Calculations on ZrSiC2 (P3m1) with DFT (PBEsol) (remark: doubtful) yield an average electronic part of the relative permittivity of 15.39, a direction-averaged lattice contribution to the thermal conductivity at 300 K of 38.66 W/mK, a phonon thermal conductivity perpendicular to the c-axis at 300 K of 46.00 W/mK, a c-axis κ_lat at 300 K of 23.97 W/mK, an average κ_L at 300 K (isotopically pure) of 41.11 W/mK and a polarization-averaged long-wavelength refractive index of 3.924.
With DFT (PBEsol), we obtain for MgCd5S6 (R3) (in the unit cell of MgCd5Se6) (remark: doubtful) an average electronic part of the relative permittivity of 6.003 and a polarization-averaged long-wavelength refractive index of 2.450.
Calculations on trigonal AgC2N3 (uniaxial strain ∥ [1-100]: +1%) with DFT (PBEsol) yield an average electronic part of the relative permittivity of 3.997 and a polarization-averaged long-wavelength refractive index of 1.999.
Calculations on MgCd3ZnTe5 (R3m) with DFT (PBEsol) (remark: doubtful) yield an average electronic part of the relative permittivity of 8.235, a direction-averaged lattice contribution to the thermal conductivity at 300 K of 4.022 W/mK, a phonon thermal conductivity perpendicular to the c-axis at 300 K of 4.346 W/mK, a c-axis κ_lat at 300 K of 3.375 W/mK, an average κ_L at 300 K (isotopically pure) of 4.096 W/mK and a polarization-averaged long-wavelength refractive index of 2.870.
With r2SCAN+D3(BJ)-ATM, we obtain for Al2S3 (Cc) an average electronic part of the relative permittivity of 4.477 and a polarization-averaged long-wavelength refractive index of 2.116.
With GAM, we obtain for CsSrCO3F (P-6m2) (+1.5% biaxial strain in the (11-20) plane) an average electronic part of the relative permittivity of 2.480 and a polarization-averaged long-wavelength refractive index of 1.575.
With DFT (PBEsol), we obtain for Na2InSbI5Br (P1) (remark: doubtful) an average electronic part of the relative permittivity of 6.552 and a polarization-averaged long-wavelength refractive index of 2.560.
With DFT (PBEsol), we obtain for Na3In3Se4S2 (C2/m) an average electronic part of the relative permittivity of 7.125 and a polarization-averaged long-wavelength refractive index of 2.669.
With HLE16, we obtain for ZnCd3S2Te2 (Fmm2) an average electronic part of the relative permittivity of 5.342 and a polarization-averaged long-wavelength refractive index of 2.311.
Calculations on Na2CdTiO4 (I-4) with PBEsol+U yield an average electronic part of the relative permittivity of 3.329, a polarization-averaged long-wavelength refractive index of 1.825 and a n_e − n_o of 0.069.
Calculations on ordered Mg0.2Cd0.8S (I-4) with DFT (PBEsol) yield an average electronic part of the relative permittivity of 5.751 and a polarization-averaged long-wavelength refractive index of 2.398.
With DFT (PBEsol), we obtain for KLiHgSe2 (I-4m2) (remark: doubtful) an average electronic part of the relative permittivity of 7.383 and a polarization-averaged long-wavelength refractive index of 2.717.